{"formula": "cubic Hg3MgS4", "sg": "P-43m", "xc": "r2SCAN+rVV10", "calculated Eg [eV]": 0.76}
{"formula": "rhombohedral K2Na2P2Zn", "sg": "R-3m", "xc": "r2SCAN", "calculated Eg [eV]": 1.25}
{"formula": "orthorhombic AsO4P", "sg": "Pnma", "xc": "HSE06+D3", "calculated Eg [eV]": 6.57}
{"formula": "cubic As7BiIn8", "sg": "F-43m", "xc": "HSE06 with spin-orbit coupling", "calculated Eg [eV]": 0.00}